Simulation summary

Zn8Se3Te5 [Cm], neutral Se-on-Te antisite (site 3 of 5), 32-atom cell by HSE06 -> calculated widest gap near the Fermi level 1.743 eV, calculated gap between filled and empty levels 1.743 eV
In3Ga2P3Sb2 [Cm, no. 8], Ga-site Al (next to 2 P and 2 Sb), 1 in 6 by revPBE0 -> calculated widest gap near the Fermi level 1.327 eV, calculated gap between filled and empty levels 1.327 eV
Cs4TeHI [I4mm] by DD-RSH-CAM -> calculated widest gap near the Fermi level 3.908 eV, calculated gap between filled and empty levels 3.908 eV
InAl4P5 [I-4m2, no. 119], neutral P-site vacancy (site 2 of 3), 50-atom cell by PBE0 (remark: doubtful) -> calculated widest gap near the Fermi level 1.342 eV